DFT results

## Pt₅Ge₂(110) surface (C2/c), 9.9 Å slab
HISS results
computed E_gap: 0.00 eV

## Mg2YPd (Cmcm), (001) surface, 4.1 Å film
HSE results
computed E_gap: 0.00 eV

## Ta₄Co₅, (100)-cut slab, approximately 12 Å thick, {110} in cubic notation, with rhodium replacing the outermost cobalt
HSE results
computed E_gap: 0.00 eV

## InAlN₂(010) surface (Pna2₁), 13.3 Å slab
HSEsol results
computed E_gap: 2.47 eV
measured: Al0.5In0.5N (alloy, wurtzite, P63mc): optical gap = 2.56 eV (film, sputtered on sapphire, degenerate n-type 10^20-10^21 cm-3, Burstein-Moss shifted)